First-principles data

When trigonal Br1 Co1 O6 Sr1 [P312] is calculated with PBEsol+U, the lowest optical phonon frequency at Γ (imaginary shown as negative) is 128.7 1/cm.